DFT results

3R-CaSi2 (R-3m); r2SCAN meta-GGA; 1D u_rms(Ca) at 298 K 0.090 Å; 1D u_rms(Si) at 298 K 0.082 Å
RbVO(PO₄) (rubidium vanadyl phosphate) (P2₁2₁2₁, no. 19); r2SCAN+U; 1D u_rms(Rb) at 298 K 0.129 Å; 1D u_rms(V) at 298 K 0.095 Å; 1D u_rms(P) at 298 K 0.093 Å; 1D u_rms(O) at 298 K 0.125 Å
B₄O₈Th (C2/c, no. 15); r2SCAN meta-GGA; 1D u_rms(Th) at 298 K 0.059 Å; 1D u_rms(B) at 298 K 0.059 Å; 1D u_rms(O) at 298 K 0.065 Å
SnBrCl (Pnma); r2SCAN+rVV10; 1D u_rms(Sn) at 298 K 0.162 Å; 1D u_rms(Br) at 298 K 0.152 Å; 1D u_rms(Cl) at 298 K 0.146 Å
Cd2SnGeP4 (I-4); r2SCAN meta-GGA; 1D u_rms(Cd) at 298 K 0.115 Å; 1D u_rms(Sn) at 298 K 0.092 Å; 1D u_rms(Ge) at 298 K 0.088 Å; 1D u_rms(P) at 298 K 0.094 Å
O₆SrTeTi (P3̄1c, no. 163); r2SCAN meta-GGA; 1D u_rms(Sr) at 298 K 0.092 Å; 1D u_rms(Ti) at 298 K 0.083 Å; 1D u_rms(Te) at 298 K 0.069 Å; 1D u_rms(O) at 298 K 0.091 Å
Ir₃Sn₇ (Im3̄m, no. 229); r2SCAN meta-GGA; 1D u_rms(Ir) at 298 K 0.063 Å; 1D u_rms(Sn) at 298 K 0.074 Å
B₄DyNi (I4/mmm, no. 139); r2SCAN meta-GGA; 1D u_rms(Dy) at 298 K 0.061 Å; 1D u_rms(Ni) at 298 K 0.057 Å; 1D u_rms(B) at 298 K 0.064 Å
Pr2ZrS5 (Pnma); r2SCAN meta-GGA; 1D u_rms(Pr) at 298 K 0.081 Å; 1D u_rms(Zr) at 298 K 0.076 Å; 1D u_rms(S) at 298 K 0.085 Å
TlRe3Se4Cl2 (P-1); r2SCAN+rVV10; 1D u_rms(Tl) at 298 K 0.196 Å; 1D u_rms(Re) at 298 K 0.083 Å; 1D u_rms(Se) at 298 K 0.100 Å; 1D u_rms(Cl) at 298 K 0.129 Å
epsilon-Ti2N (P42/mnm); r2SCAN meta-GGA; 1D u_rms(Ti) at 298 K 0.058 Å; 1D u_rms(N) at 298 K 0.060 Å
NaLuS2 (R-3m); r2SCAN meta-GGA; 1D u_rms(Na) at 298 K 0.126 Å; 1D u_rms(Lu) at 298 K 0.083 Å; 1D u_rms(S) at 298 K 0.086 Å